Simulation summary

CdHg<sub>2</sub>Zn<sub>2</sub>Se<sub>5</sub> (#119), biaxial ε<sub>∥</sub> = +2%, (001) plane by vdW-DF-cx => energy difference ΔE with respect to the unstrained lattice 2.456 meV per atom, average in-plane stress (σ<sub>xx</sub> + σ<sub>yy</sub>)/2 (tensile > 0) 0.755 GPa
beta-gallium oxide, biaxial ε<sub>∥</sub> = -1.5%, (001) plane by PBEsol => energy difference ΔE with respect to the unstrained lattice 5.113 meV per atom, average in-plane stress (σ<sub>xx</sub> + σ<sub>yy</sub>)/2 (tensile > 0) -4.787 GPa
MgSe (magnesium selenide) (#160), ε_[1-100] = +1%, uniaxial by PET-MAD-S 1.6 (machine-learned potential) => energy difference ΔE with respect to the unstrained lattice 0.367 meV per atom, tension-positive uniaxial stress 0.473 GPa
MgSc<sub>2</sub>Pd<sub>3</sub> (#123), ε_[110] = +2.4%, uniaxial by PET-OMat-S (machine-learned potential) => energy difference ΔE with respect to the unstrained lattice 3.010 meV per atom, tension-positive uniaxial stress 2.280 GPa
BaIrGe (P4/nmm), +1.5% biaxial strain in the (001) plane by PBEsol (remark: doubtful) => energy difference ΔE with respect to the unstrained lattice 3.664 meV per atom
rocksalt titanium carbide, ε_[110] = +1.5%, uniaxial by GFN1-xTB (tight binding) => energy difference ΔE with respect to the unstrained lattice 2.413 meV per atom, tension-positive uniaxial stress 5.146 GPa
Mg<sub>2</sub>Si<sub>2</sub>PSbAs<sub>2</sub> (#5), (001) in-plane biaxial strain of +3%, no out-of-plane cell relaxation by vdW-DF3-opt1 => energy difference ΔE with respect to the unstrained lattice 17.30 meV per atom, average in-plane stress (σ<sub>xx</sub> + σ<sub>yy</sub>)/2 (tensile > 0) 3.757 GPa
wurtzite silicon carbide, biaxial ε<sub>∥</sub> = +0.75%, (11-20) plane by PBEsol => energy difference ΔE with respect to the unstrained lattice 1.664 meV per atom, average in-plane stress (σ<sub>xx</sub> + σ<sub>yy</sub>)/2 (tensile > 0) 4.071 GPa